Q: What does DFT (r2SCAN) give for InNbNi2 (Fm-3m)?
A: The Fermi-level DOS projected onto Ni 3d orbitals (per eV per Ni atom) is 0.55, the Fermi-level DOS projected onto Nb 4d orbitals (per eV per Nb atom) is 0.79, the Fermi-level DOS projected onto In 5s orbitals (per eV per In atom) is 0.009 and the Fermi-level DOS projected onto In 5p orbitals (per eV per In atom) is 0.18.